{"formula": "cubic copper oxide (Cu₂O)", "sg": "Pn3̄m, #224", "xc": "PBEsol", "crystal density [g/cc]": 6.316, "mean NN distance [Å]": 1.828, "unit-cell parameter a [Å]": 4.222, "mean bond length between the Cu site and its 2 nearest neighbours [Å]": 1.828, "experiment": "density 6 g/cm³ (293 to 298 K), a = 4.27 Å"}
{"formula": "trigonal As₂MgSi", "sg": "P3m1, #156", "xc": "MACE-MPA-0 (machine-learned potential)", "wavenumber of the lowest-lying optical phonon at the Brillouin zone centre (negative if imaginary) [cm⁻¹]": 63.38}
{"formula": "Ge2SiN4", "sg": "Cc", "case": "-0.5% biaxial strain in the (001) plane", "xc": "PBE+D3(BJ)", "theoretical bandgap energy [eV]": 2.57}
{"formula": "PbSrTi2O6", "sg": "P4/mmm", "case": "at 20 GPa", "xc": "revPBE", "theoretical lowest direct bandgap [eV]": 1.545}
{"formula": "GeO₂Ti₂", "case": "freestanding sheet", "xc": "SCAN", "conduction band minimum below the vacuum level [eV]": 5.21}
{"formula": "trigonal CSi₂", "sg": "P3m1, #156", "xc": "PBEsol", "DOS within ~0.2 eV of EF [states/eV per atom]": 0.207}
{"formula": "Sb₂Se₂SnTe₂", "case": "freestanding sheet, +3.2% uniaxial strain along the shortest lattice vector, other dimensions fixed", "xc": "r2SCAN", "total energy per atom referenced to zero strain [meV/atom]": 5.641, "uniaxial stress as force per unit width (positive for tension) [N/m]": 2.613}
{"formula": "La5AlO9", "sg": "R3", "xc": "rSCAN", "remark": "doubtful: it includes the strain energy of another functional's geometry", "E_f [eV per atom]": -3.65}
{"formula": "orthorhombic zirconium titanium silicide (ZrTiSi₂)", "sg": "Pmn2₁, #31", "xc": "PBE", "DOS within ~0.2 eV of EF [states/eV per atom]": 0.301}
{"formula": "tin selenide (SnSe)", "case": "freestanding sheet", "xc": "PBE", "remark": "doubtful", "conduction band minimum below the vacuum level [eV]": 3.14}
{"formula": "hexagonal Mn-Ru-Pd compound Mn₆RuPd", "sg": "P6̄m2, #187", "case": "under biaxial strain of +1.5% in the (0001) plane", "xc": "WC", "DOS within ~0.2 eV of EF [states/eV per atom]": 1.105}
{"formula": "orthorhombic Ag₂O₃Te", "sg": "Pma2, #28", "xc": "revTPSS", "hole effective mass (harmonic mean over directions) [m_0]": 1.539}